Simulation summary

With LDA + Kubo-Greenwood on PBEsol geometries, we obtain for randomly placed interstitial H atoms in MoSi2 (space group I4/mmm) (12.2 per 100 lattice sites, atoms at rest, averaged over directions) (remark: not checked against measurements; the extrapolation to zero broadening is over 20% unsure; may be somewhat high, as the method gives the perfect crystal a resistivity too; the host has few or slow carriers, so it may be off severalfold) a residual electrical resistivity of 13.2 uOhm cm and a ratio of residual resistivity ρ$_{0}$ to defect content of 1.1 μΩ cm per % of sites. Calculations on anti-site disordering in AlHf (space group Cmcm) (long-range order parameter S = 0.00, with 1 fully ordered and 0 fully disordered, static lattice, directionally averaged) with PBEsol + Kubo-Greenwood (remark: not checked against measurements; the lattice partly rebuilt itself on relaxing; a cell changed shape, which a film might not allow) yield a residual electrical resistivity of 174 uOhm cm. With PBEsol + Kubo-Greenwood, we obtain for amorphous TiSi (melt-quenched, atoms at rest) (remark: the same calculation in r2SCAN missed its lab check on glasses; a learned potential made the glass) a ρ$_{0}$ of 197 uOhm cm. Calculations on nitrogen atoms inserted at random interstitial positions in AlNi (space group Pm-3m) (2.8 defects per 100 lattice sites, static lattice, directionally averaged) with LDA + Kubo-Greenwood on PBEsol geometries (remark: not checked against measurements) yield a residual electrical resistivity of 39.0 uOhm cm and a ratio of residual resistivity ρ$_{0}$ to defect content of 14 μΩ cm per % of sites.